Calculated properties

unsupported 6-cation-layer slab model of the rutile (P42/mnm) GeO2 (110) surface, 2 × 1 lateral supercell, no passivation, Y_Ge ×2 and V_O ×1 per 36 Å² cell, dopants in the outermost cation plane by r2SCAN on r2SCAN+rVV10 geometries (remark: not checked against measurements) -> solution energy (taking up bixbyite Y2O3 and giving off rutile GeO2) -0.032 eV per Y, doping-induced shift of the dopant-side vacuum level relative to the far-side vacuum level -0.60 eV
free-standing wurtzite (P6_3mc) AlN(0001) slab with 7 cation layers, 2×2 cell, 3 OH⁻ on the positive face and 3 H⁺ on the negative face, 1 Y substituting Al per 33 Å² cell, dopants in the outermost cation layer of the negative face by PBEsol on r2SCAN+rVV10 geometries (remark: not checked against measurements; includes a lasting rearrangement of the host) -> solution energy (taking up rock-salt YN and giving off wurtzite AlN) 2.465 eV per Y
a free-standing (001) film of 6 cation layers cut from polar orthorhombic (Pca21) ZrO2, polar axis c, 1×2 cell, with 2 × (OH⁻ added on the positive face and H⁺ added on the negative face), doped with 1 Y for Zr and 1 interstitial H per 53 Å² cell, dopants in the middle layers by LDA on r2SCAN+rVV10 geometries (remark: not checked against measurements) -> incorporation energy of Y from bixbyite Y2O3 and H2O, with monoclinic ZrO2 as by-product -0.457 eV per Y
substrate-free HfO2 film 6 cation layers thick, cut parallel to the (111) plane of the monoclinic P21/c crystal, clean surfaces, 2 Y substituting for Hf and 1 O vacancy per 49 Å² cell, dopants in the surface cation layer by r2SCAN on r2SCAN+rVV10 geometries (remark: not checked against measurements) -> energy to dissolve bixbyite Y2O3 in the host and precipitate monoclinic HfO2 -0.298 eV per Y, doping-induced shift of the dopant-side vacuum level relative to the far-side vacuum level -0.31 eV
vacuum-separated Hf0.5Zr0.5O2 (001) slab containing 6 cation planes and constructed from the non-centrosymmetric orthorhombic structure (space group Pca2_1), polar axis c, Hf and Zr in alternate planes, 1×2 cell, with 2 × (OH⁻ added on the positive face and H⁺ added on the negative face), doped with 1 Y for Hf and 1 interstitial H per 53 Å² cell, dopants in the outermost cation layer at the polarization's positive face by one-shot HSE06 on r2SCAN+rVV10 orbitals and geometries (remark: not checked against measurements; includes a lasting rearrangement of the host) -> incorporation energy of Y from bixbyite Y2O3 and H2O, with monoclinic HfO2 as by-product -1.076 eV per Y